CaSn2Sb2 in #11 | DFT-PBEsol | D_calc: 6.429 g/cm³ | mean NN distance: 3.196 angstrom | mean bond length at the Sb site for 12-fold coordination: 3.410 angstrom
Zr2TaSeS4Te in #8 | r²SCAN+D3(BJ) | D_calc: 5.447 g/cm³ | mean NN distance: 2.556 angstrom | length of lattice vector a: 18.82 angstrom | unit-cell parameter b: 3.617 angstrom | lattice constant c: 6.252 angstrom | β (conventional cell): 90.61 °